rhombohedral zinc scandium titanium nitride ZnSc8Ti9N18 in No. 160 was studied in DFT-r2SCAN, where its minimum plasma frequency over polarization directions equals 1.27 eV, its second-highest principal plasma energy divided by the highest equals 1, its solar absorptance αs (flat surface) equals 50 %, its light transmittance τv of a layer of thickness 10 nm under daylight illumination equals 68 %, its plasmonic quality factor −ε1/ε2 at 633 nm equals 0.00 and its optical reflectance for 633 nm light equals 16 %.